Simulation summary

1. monoclinic zirconia, vanadium substituting for Zr, charge 0, spin 1/2, about C1 symmetry, nucleus: O with 3 Zr at 2.07 to 2.17 Å, 2.69 Å from the atom with the most spin: DFT-HSE06 ¹⁷O isotropic hyperfine coupling constant -5.00 MHz, axial component of the ¹⁷O hyperfine tensor, (A∥ − A_iso)/2 -1.33 MHz, oxygen-17 quadrupole coupling constant (QCC) 1.69 MHz, asymmetry of the EFG tensor 0.36, ∫(ρ↑ − ρ↓) dV over the atom's Voronoi cell 0.006 electrons, s-projected spin magnetization within the atom's PAW sphere 0.001 electrons
2. alpha-Al2O3 (R-3c), N on O's site next to Zn on Al's site, charge +1, spin 1/2, about C1 symmetry, nucleus: O with 3 Al at 1.83 to 1.94 Å and 1 Zn at 2.01 Å, 2.99 Å from the atom with the most spin: DD-PBE0 on HSE06 geometries (remark: this charge is never the stable one) ¹⁷O isotropic hyperfine coupling constant -8.57 MHz, axial component of the ¹⁷O hyperfine tensor, (A∥ − A_iso)/2 -4.39 MHz, oxygen-17 quadrupole coupling constant (QCC) 1.98 MHz, ∫(ρ↑ − ρ↓) dV over the atom's Voronoi cell 0.023 electrons